Computed values

| Compound | System | Theory | Remark | Result |
|---|---|---|---|---|
| clean (111) surface of platinum | surface Pt atom (bonded to 9 Pt, and to C of the adsorbate; 0.2 Å above the adsorbate-free surface's top heavy atom; one of 6 alike) beside reacted dicobalt hexacarbonyl tert-butylacetylene (split into C12H9Co2O6 (on Pt) and H (on Pt)), coverage 0.94 per nm² | PBEsol ΔSCF on r2SCAN+rVV10 geometries | its lab check passed, but had no case like this; other products may be lower | BE(Pt 4f7/2) relative to the Fermi edge with single-line experimental calibration 71.49 eV; Pt 4f7/2 core-level shift with respect to the substrate line 0.43 eV |
| pristine p(2×2)-reconstructed Ge(100) with buckled dimers | Pt atom (in C8H13Pt; bonded to 7 C, and to Ge of the surface) of reacted Pt(MeCp)Me3 (split into C8H13Pt (on Ge) and CH3 (on Ge)), coverage 0.78 per nm² | r2SCAN ΔSCF on r2SCAN+rVV10 geometries | its lab check passed, but had no case like this; its calibration, in a metal, may not carry over; other products may be lower; less sure for a transition metal in a compound | Pt 4f7/2 core-level binding energy (CLBE, from the surface's pre-adsorption vacuum level, aligned to one measured peak) 78.07 eV |